Relaxed structures from a DFT study of atomic H adsorbed on Mo(321) precovered with 5.4 Si per nm²

They can include metastable forms and reference structures, such as a clean host or a free molecule. Learned potentials proposed many of the starting structures, and made any amorphous part.

A slab (HMo66Si6), relaxed in rev-vdW-DF2 with the first 30 atoms held:
73
Lattice="9.9571 0 0 -1.9914 11.1768 0 0 0 22.5" pbc="T T F"
Mo 0 0 6
Mo 7.966 1.863 6
Mo 5.974 3.726 6
Mo 3.983 5.588 6
Mo 1.991 7.451 6
Mo 0 9.314 6
Mo 2.987 0.532 6.841
Mo 0.996 2.395 6.841
Mo 8.961 4.258 6.841
Mo 6.97 6.121 6.841
Mo 4.978 7.983 6.841
Mo 2.987 9.846 6.841
Mo 5.974 1.065 7.683
Mo 3.983 2.927 7.683
Mo 1.991 4.79 7.683
Mo 0 6.653 7.683
Mo 7.966 8.516 7.683
Mo 5.974 10.379 7.683
Mo 8.961 1.597 8.525
Mo 6.97 3.46 8.525
Mo 4.978 5.322 8.525
Mo 2.987 7.185 8.525
Mo 0.996 9.048 8.525
Mo -0.996 10.911 8.525
Mo 3.983 0.266 9.366
Mo 1.991 2.129 9.366
Mo 0 3.992 9.366
Mo 7.966 5.854 9.366
Mo 5.974 7.717 9.366
Mo 3.983 9.58 9.366
Mo 6.97 0.798 10.183
Mo 4.979 2.659 10.186
Mo 2.986 4.519 10.183
Mo 0.998 6.384 10.184
Mo -0.996 8.246 10.185
Mo 6.971 10.111 10.184
Mo 0.059 1.329 11.079
Mo 8.025 3.191 11.08
Mo 6.031 5.047 11.075
Mo 4.045 6.914 11.078
Mo 2.049 8.78 11.079
Mo 0.057 10.643 11.078
Mo 3.028 1.82 11.922
Mo 1.038 3.684 11.925
Mo -0.956 5.548 11.924
Mo 7.008 7.407 11.925
Mo 5.019 9.274 11.915
Mo 3.027 11.13 11.917
Mo 1.969 6.135 12.647
Mo 7.941 9.86 12.649
Mo 7.939 0.546 12.654
Mo 5.951 2.41 12.66
Mo 3.965 4.277 12.66
Mo -0.029 8.002 12.651
Mo 1.023 1.027 13.637
Mo 8.998 2.872 13.625
Mo 5.001 6.633 13.626
Mo 3.012 8.492 13.63
Mo 1.022 10.353 13.634
Mo 6.985 4.751 13.658
Mo 4.059 1.609 14.303
Mo 2.057 3.481 14.309
Mo 0.087 5.337 14.328
Mo 8.028 7.24 14.325
Mo 6.048 9.064 14.307
Mo 4.054 10.926 14.305
Si 8.838 0.326 15.008
Si 6.856 2.176 15.007
Si 4.845 4.033 15.015
Si 2.87 5.902 15.001
Si 0.894 7.769 14.989
Si -1.114 9.646 15.004
H 8.177 5.471 15.104

A slab (HMo66Si6), relaxed in rev-vdW-DF2 with the first 30 atoms held:
73
Lattice="9.9571 0 0 -1.9914 11.1768 0 0 0 22.5" pbc="T T F"
Mo 0 0 6
Mo 7.966 1.863 6
Mo 5.974 3.726 6
Mo 3.983 5.588 6
Mo 1.991 7.451 6
Mo 0 9.314 6
Mo 2.987 0.532 6.841
Mo 0.996 2.395 6.841
Mo 8.961 4.258 6.841
Mo 6.97 6.121 6.841
Mo 4.978 7.983 6.841
Mo 2.987 9.846 6.841
Mo 5.974 1.065 7.683
Mo 3.983 2.927 7.683
Mo 1.991 4.79 7.683
Mo 0 6.653 7.683
Mo 7.966 8.516 7.683
Mo 5.974 10.379 7.683
Mo 8.961 1.597 8.525
Mo 6.97 3.46 8.525
Mo 4.978 5.322 8.525
Mo 2.987 7.185 8.525
Mo 0.996 9.048 8.525
Mo -0.996 10.911 8.525
Mo 3.983 0.266 9.366
Mo 1.991 2.129 9.366
Mo 0 3.992 9.366
Mo 7.966 5.854 9.366
Mo 5.974 7.717 9.366
Mo 3.983 9.58 9.366
Mo 6.97 0.792 10.184
Mo 4.982 2.658 10.179
Mo 2.987 4.52 10.183
Mo 0.995 6.386 10.183
Mo -0.995 8.25 10.187
Mo 6.972 10.111 10.189
Mo 0.061 1.327 11.081
Mo 8.027 3.188 11.078
Mo 6.03 5.057 11.072
Mo 4.038 6.918 11.077
Mo 2.048 8.782 11.086
Mo 0.062 10.639 11.089
Mo 3.032 1.826 11.918
Mo 1.034 3.684 11.924
Mo -0.955 5.544 11.914
Mo 7.007 7.407 11.917
Mo 5.016 9.27 11.921
Mo 3.028 11.138 11.93
Mo 5.964 2.428 12.639
Mo 3.962 4.275 12.646
Mo 7.947 0.551 12.663
Mo 1.967 6.133 12.653
Mo -0.031 7.993 12.661
Mo 7.938 9.863 12.662
Mo 8.987 2.909 13.638
Mo 6.995 4.769 13.627
Mo 4.999 6.625 13.631
Mo 3.008 8.487 13.633
Mo 1.004 1.052 13.656
Mo 1.006 10.347 13.652
Mo 4.079 1.646 14.32
Mo 2.052 3.516 14.309
Mo 0.071 5.345 14.313
Mo 8.023 7.168 14.306
Mo 6.04 9.056 14.301
Mo 4.063 10.936 14.303
H 2.547 0.623 14.921
Si 8.839 0.302 15.018
Si 6.831 2.197 15.004
Si 4.872 4.052 14.995
Si 2.856 5.941 15.011
Si 0.877 7.77 15.012
Si -1.137 9.544 15.003
